DFT results

| Crystal | Symmetry | System | Method | Remark | Result |
|---|---|---|---|---|---|
| beta-Ga2O3 | C2/m | Al on Ga's site next to interstitial Ga, charge +1, on the Ga site with 4 O at 1.84 to 1.87 Å | r²SCAN | such values missed their lab check | oxygen 1s initial-state chemical shift in binding energy, referenced to the perfect host and averaged over the 2 atoms in the highest-valued of 3 distinct sets located 4.2 Å from the centre of the defect 0.56 eV; initial-state O 1s core-level binding energy shift relative to the pristine crystal for an atom 5.6 Å from the defect center 0.75 eV |
| HfZrO4 (HZO) | Pc | substitutional Y on the Zr site, polar orthorhombic phase, Hf and Zr in alternate (001) planes, charge -1 | r²SCAN | such values missed their lab check | initial-state ΔE_B(O 1s), defective minus perfect crystal, for a single atom 2.2 Å from the defect centre (lower signed value of 2 site types there) -0.53 eV; initial-state ΔE_B(O 1s) w.r.t. perfect crystal (one atom at r = 2.2 Å from defect center, higher-valued of 2 site types at this r) -0.40 eV; O 1s BE(defective) − BE(pristine), initial state only, 2-atom mean for the lower-valued of 2 kinds of site at 2.3 Å from the defect centre -0.42 eV; initial-state O 1s core-level binding energy shift relative to the pristine crystal, averaged over 2 atoms at 2.3 Å from the defect center (higher value of 2 inequivalent site types at that distance) -0.34 eV; initial-state O 1s core-level binding energy shift relative to the pristine crystal for an atom 2.4 Å from the defect center -0.28 eV; initial-state O 1s core-level binding energy shift relative to the pristine crystal for an atom 3.1 Å from the defect center -0.11 eV |
| monoclinic hafnium oxide | P21/c | substitutional B on the Hf site, charge -1 | r²SCAN | such values missed their lab check | initial-state ΔE_B(O 1s), defective minus perfect crystal, for a single atom 1.6 Å from the defect centre (lower signed value of 2 site types there) 0.53 eV; initial-state O 1s core-level binding energy shift relative to the pristine crystal, averaged over 2 atoms at 1.6 Å from the defect center (higher value of 2 inequivalent site types at that distance) 0.61 eV; initial-state O 1s core-level binding energy shift relative to the pristine crystal for an atom 2.7 Å from the defect center -0.89 eV; initial-state ΔE_B(O 1s), defective minus perfect crystal, for a single atom 2.8 Å from the defect centre (lower signed value of 2 site types there) -0.99 eV; initial-state O 1s core-level binding energy shift relative to the pristine crystal, averaged over 2 atoms at 2.8 Å from the defect center (higher value of 2 inequivalent site types at that distance) -0.84 eV; initial-state O 1s core-level binding energy shift relative to the pristine crystal for an atom 3.2 Å from the defect center -0.07 eV |
| InGaZnO4 (IGZO) | P2/m | substitutional Sn on the Ga site, Ga and Zn ordered in rows, charge +1 | r²SCAN | such values missed their lab check | O 1s BE(defective) − BE(pristine), initial state only, 2-atom mean for the lower-valued of 2 kinds of site at 2.0 Å from the defect centre 0.76 eV; initial-state O 1s core-level binding energy shift relative to the pristine crystal, averaged over 2 atoms at 2.0 Å from the defect center (higher value of 2 inequivalent site types at that distance) 0.80 eV; initial-state O 1s core-level binding energy shift relative to the pristine crystal for an atom 2.1 Å from the defect center 1.01 eV |